Formula, Space group, System, Theory, Result
PbNaB₅O₉, "P2₁/c, no. 14", "B vacancy, site multiplicity 4, Wyckoff letter e, coordinates 0.41 0.56 0.13", HSE06, transition level ε(2+/1+) measured from the VBM 0.22 eV; transition level ε(2+/1+) measured down from the CBM 5.72 eV; transition level ε(1+/0) measured from the VBM 2.16 eV; transition level ε(1+/0) measured down from the CBM 3.79 eV; transition level ε(0/1-) measured from the VBM 2.24 eV; transition level ε(0/1-) measured down from the CBM 3.71 eV
TiAg₂BaS₄, "I222, no. 23", "(001) surface, terminated by Ag over 2 S", r2SCAN, surface energy γ 0.32 J m-2